PET-MAD-S 1.6 (machine-learned potential) gives Nb5Pt3 (P-4m2) a Voigt–Reuss–Hill shear modulus of 53.76 GPa, a Young's modulus E in the Hill approximation of 146.6 GPa, an elastic stiffness coefficient c11 of 309.4 GPa, an elastic stiffness coefficient c12 of 108.6 GPa, an elastic stiffness coefficient c13 of 116.5 GPa and an elastic stiffness coefficient c33 of 305.9 GPa.
DFT (r2SCAN) gives Al2In3N2P3 (R3m) a mean atomic volume of 19.3 Å3/atom.
DFT (r2SCAN) predicts that Al2B2P3N (P3m1) has a DOS within ~0.2 eV of E_F of 0.021 states/eV per atom.
DFT (r2SCAN) predicts that Sc4P2Se3 (C2/m) has a mean atomic volume of 22.8 Å3/atom.